Calculated properties

At the r2SCAN+rVV10 level, the reaction Hf(NMe2)4 → Hf(NMe2)3* + NMe2* (Hf(NMe2)4 = tetrakis(dimethylamido)hafnium) at a full inhibitor layer of diethyl disulfide (bound by Et2S2 → 2 C2H5S*; 2.7 per nm²) on clean tungsten (110) surface (1.48 nm² surface unit cell) (remark: the inhibitors move aside, over an unknown barrier) shows a Bader charge of the reacting W atom at the transition state of 0.42 e, a Bader charge of the reacting Hf atom at the transition state of 2.37 e and a Bader charge of the reacting N atom at the transition state of -1.18 e.